Simulation summary

compound, space group, system, method, remark, result
Sn2CaSrO6, Pmn21, "O-site Cl (site 4 of 4), site fraction 1/24", r2SCAN meta-GGA, -, lattice constant a 8.019 Å; lattice constant b 5.845 Å; lattice constant c 5.719 Å; mean distance from the doped site to its 2 nearest neighbours 2.432 Å; change in volume per atom 4.330 %
TiMnTe4, P-3m1, "Sn substituting for Ti, 1 in 4", DFT-LDA, doubtful, net spin moment of the cell 11.45 μB
CdZn3STe3, Amm2, -, BEEF-vdW, -, mean electron effective mass 0.08 electron masses
silver orthothiophosphate, Pmn21, "Ag-site Bi (site 1 of 2), site fraction 1/12", r2SCAN+D3(BJ), -, substitution energy 0.86 eV
BiInS2, P21/m, -, r2SCAN meta-GGA, -, volume 26.0 Å³ per atom
Sn2Si3C4Ge, Imm2, "(010)-oriented surface, film 5.1 angstroms in thickness", HSE06 hybrid DFT, -, work function 5.17 eV
Al8Mg3Ca, P3m1, "Al-site Sn (site 4 of 4), site fraction 1/24", DFT (PBEsol), -, substitution energy 0.15 eV
marcasite ferrous disulfide, Pnnm, "(100)-oriented surface, film 8.8 angstroms in thickness", r2SCAN meta-GGA, doubtful, work function 4.75 eV
NbAg2LiSe4, P-42m, "neutral Nb vacancy, supercell size: 32 atoms", DFT-LDA, -, theoretical widest gap near the Fermi level 0.580 eV; theoretical gap between filled and empty levels 0.000 eV
AlCsSe2, C2/c, "(100)-oriented surface, film 10.6 angstroms in thickness", HSE06 hybrid DFT, -, mean distance to the nearest neighbour 2.675 Å; distance between the film's outermost nuclei 9.619 Å; shortest distance between two atoms 2.367 Å
PdZrSb, Pnma, -, mBEEF, doubtful: it includes the strain energy of another functional's geometry, formation energy -0.92 eV per atom
Pt4SSe2Te5, P3m1, "neutral Pt vacancy (site 2 of 4), vs. pure elements, 36 atoms/cell", SevenNet-0 (machine-learned potential), doubtful: it includes the strain energy of another functional's geometry, formation energy 1.34 eV
Al3Cu2RhZr3, P-62m, -, DFT (PBEsol), "doubtful: the average over energy may be far from the value at the Fermi level itself, and can even change the other way", density of states within about 0.4 eV of the Fermi level 0.765 states/eV per atom
ZnBe3Te4, P-43m, "Be-site B, x_B = 8.33%", DFT (PBEsol), "doubtful: the moment doesn't fit the electron count, so bands are partly filled on this k-mesh", net spin moment of the cell 0.857 μB; largest spin moment on one atom 0.191 μB
TiRb2F5, P4/mmm, "F-site O (2-fold site), site fraction 1/20", r2SCAN meta-GGA, -, lattice constant a 6.247 Å; lattice constant c 3.936 Å; mean distance from the doped site to its 2 nearest neighbours 1.834 Å; change in volume per atom -1.145 %
BiBa2I, R-3m, "(10-10)-oriented surface, film 13.1 angstroms in thickness", DFT (PBEsol), -, surface energy 0.62 J/m²